Simulation summary

At the DFT-HSE06 level, Zr substituting for Y in YCo2Ga2 (Cmme) (1 in 6) shows a substitution energy E_sub of 0.58 eV.